Simulation summary

single Ru atom on free-standing ML 1H-WS<sub>2</sub> with a pair of nearest-neighbour vacant S columns
functional: HSE06+rVV10 on r2SCAN+rVV10 geometries
remark: the same calculation in r2SCAN+rVV10 missed its lab check
E<sub>b</sub> at the lowest-energy site, relative to the free atom (positive = bound): 4.81 eV
saddle-point energy for passing through, measured from the free-atom limit: -2.76 eV
energy relative to an adatom on the pristine sheet at its deepest site: -2.58 eV
E<sub>TS</sub> for penetration vs. adatom on the pristine sheet: -0.54 eV

isolated Al atom on defective free-standing ML 1T-ZrS<sub>2</sub> (one V_S, upper S sublayer)
functional: rev-vdW-DF2 on r2SCAN+rVV10 geometries
remark: the same calculation in r2SCAN+rVV10 missed its lab check
E<sub>b</sub> at the lowest-energy site, relative to the free atom (positive = bound): 2.65 eV
saddle-point energy for passing through, measured from the free-atom limit: -0.94 eV
energy relative to an adatom on the pristine sheet at its deepest site: -0.23 eV
E<sub>TS</sub> for penetration vs. adatom on the pristine sheet: 1.49 eV

one Fe atom on free-standing pristine monolayer 1H-NbS2
functional: r2SCAN+rVV10 on rev-vdW-DF2 geometries
remark: this method missed its lab check; noisy, as this method makes the sheet falsely magnetic
E<sub>b</sub> at the lowest-energy site, relative to the free atom (positive = bound): 4.32 eV
saddle-point energy for passing through, measured from the free-atom limit: -1.33 eV

Sn single atom + V_S(top) in free-standing 1H-NbS<sub>2</sub> monolayer
functional: r2SCAN+rVV10 on rev-vdW-DF2 geometries
remark: this method missed its lab check; noisy, as this method makes the sheet falsely magnetic
E<sub>b</sub> at the lowest-energy site, relative to the free atom (positive = bound): 3.59 eV
saddle-point energy for passing through, measured from the free-atom limit: 0.68 eV
energy relative to an adatom on the pristine sheet at its deepest site: 0.26 eV
E<sub>TS</sub> for penetration vs. adatom on the pristine sheet: 4.53 eV